First-principles data

## LiAgMnS₂ (Fdd2, orthorhombic)
BEEF-vdW results
largest site-resolved magnetic moment: 4.01 Bohr magnetons
magnetization: 0.00 T
energy gain of the FM state over the most stable alternative spin configuration: -142 meV per magnetic atom